1. low-density a-InGaZnO4 (ρ = 5.24 g/cm³), O atom (neighbours Ga at 1.83 Å (which has 4 O), Ga at 1.83 Å (4 O), In at 2.28 Å (6 O)), quenched structure 7, no defects, broadening of 1 eV, energy axis shifted so the ZnO peak matches experiment: r²SCAN with a full core hole (remark: such values missed their lab check; a learned potential made the glass) rising-edge energy at 0.25 Mb in the O K-edge absorption spectrum 532.15 eV, center of mass of the O K-edge XAS spectrum between 528 and 548 eV 538.82 eV, E_peak (O K-edge XAS, peak 1 of 4) 533.5 eV, absorption peak position E_peak at the O K edge (peak 2 of 4) 534.8 eV, energy of the 3rd of 4 peaks in the O K-edge XAS spectrum 538.9 eV, photon energy of the 4th of 4 absorption maxima at the oxygen K edge 543.2 eV